Calculated properties

•N≡Al2Ga dangling bond with an added F, near the interface of SiO$_{2}$ on polar-face Al$_{0.25}$Ga$_{0.75}$N, 1.0 Å deep in Al$_{0.25}$Ga$_{0.75}$N, interface 2, N-face (000-1) Al$_{0.25}$Ga$_{0.75}$N/SiO$_{2}$ by HISS (remark: one site in one model; a lower structure may be missing; the passivant doesn't stay bonded at the defect; the defect moves or rebonds away from this site; the same calculation in HSE06 missed its lab check) → transition level above valence band of Al0.25Ga0.75N (0/-1) 2.11 eV, transition level above valence band of Al0.25Ga0.75N (-1/-2) 2.77 eV
amorphous Si$_{3}$N$_{4}$ with NH$_{2}$ and NH surface densities of 4.3 and 4.3 nm⁻², respectively, C atom (bonded to H, 2 C and Zr; one of 5 alike) of intact adsorbed ZrCp(NMe2)3, at a coverage of 0.86/nm² by r2SCAN ΔSCF on r2SCAN+rVV10 geometries (remark: not checked against measurements; one small patch, and a learned potential made the glass; the surface is metastable, as it has a lower form; partly dissociated, with a bond stretched by over 18%; a bond of the surface opens) → core-level C 1s binding-energy shift (relative to C bonded to H, 2 C and Zr in gaseous ZrCp(NMe2)3) -0.27 eV
gas-phase dissociation Co(EtCp)(OH)⁺ → Co(EtCp) + OH⁺ by ωB97M-V//ωB97X-D3(BJ) (remark: not checked against measurements; a ground state's spin is unsure) → dissociation energy at 0 K 9.49 eV
Si$_{0.5}$Ge$_{0.5}$(100)-(2×1):H (one H bonded to each dimer atom), band of the antisymmetric Hf-N stretch of N bonded to two C and Hf (mixed with the rock of CH3 bonded to C; one mode per cell) at the reacting site after the step Si-H* + Hf(NEtMe)4 → Si-Hf(NEtMe)3* + HNEtMe, slab model with a cell area of 1.2 nm² by DFT (PBEsol) (remark: one random arrangement of the alloy; the product may have lower forms) → mean length of the stretching bonds 2.006 Å